Calculated properties

Sb(Si) in β-Si3N4 (P63/m, no. 176) (N↑ − N↓ equivalent to 1 μB at q = 0 and 0 μB at q = -1, higher-lying local minimum at q = -1) was studied in HISS (remark: one charge is never the lowest (negative U); such values missed their lab check), where its PL FWHM (0 K, electron capture, initial charge 0) equals 0.56 eV and its full width at half maximum of the emission band at 0 K for hole capture at charge -1 equals 0.58 eV.
Cu on Si's site in α-quartz SiO2 (P3221) (net spin 2 μB at charge -1 and 1 μB at charge -2) was studied in DD-r2SCAN (remark: such values missed their lab check), where its PL FWHM (0 K, electron capture, initial charge -1) equals 0.63 eV and its full width at half maximum of the emission band at 0 K for hole capture at charge -2 equals 0.62 eV.
Nb(i) in Si (overall spin moment 3 μB when the defect charge is +2, 2 μB when it is +1) was studied in r²SCAN (remark: such values missed their lab check), where its PL FWHM (0 K, electron capture, initial charge +2) equals 0.10 eV.
Ta(Si) in zinc-blende Si0.5Ge0.5 (F-43m, no. 216) (atomically ordered alloy, net magnetization 1 μB/cell (q = 0), 2 μB/cell (q = -1)) was studied in HSE (remark: such values missed their lab check), where its PL FWHM (0 K, electron capture, initial charge 0) equals 0.06 eV and its full width at half maximum of the emission band at 0 K for hole capture at charge -1 equals 0.06 eV.
Within DD-r2SCAN, interstitial H next to interstitial N in 4H-SiC (P63mc) (net spin 1 μB at charge +1 and 0 μB at charge 0) (remark: such values missed their lab check) is found to have a PL FWHM (0 K, electron capture, initial charge +1) of 0.51 eV.
Within r²SCAN, Sn on Ga's site next to a vacancy of Ga in wurtzite GaN (P63mc) (net spin 2 μB at charge 0 and 1 μB at charge -1) (remark: such values missed their lab check) is found to have a PL FWHM (0 K, electron capture, initial charge 0) of 0.31 eV and a full width at half maximum of the emission band at 0 K for hole capture at charge -1 of 0.34 eV.
Te(O) in monoclinic HfO2 (P21/c, no. 14) (3-coordinate O site, mean O–Hf bond length 2.08 Å, spin-only moments 0 μB (charge +2) and 1 μB (charge +1)) was studied in HSE (remark: it has rearranged away from the named sites; one charge is never the lowest (negative U); the host also self-traps holes; such values missed their lab check), where its full width at half maximum of the emission band at 0 K for hole capture at charge +1 equals 0.48 eV.
Te(O) in beta-Ga2O3 (C2/m, no. 12) (3-coordinate O site, mean O–Ga bond length 1.91 Å, spin-only moments 1 μB (charge +5) and 0 μB (charge +4)) was studied in DD-r2SCAN (remark: it has rearranged away from the named sites; one charge is never the lowest (negative U); the same atoms are lower as another defect; an unsure charge correction; such values missed their lab check), where its PL FWHM (0 K, electron capture, initial charge +5) equals 0.50 eV.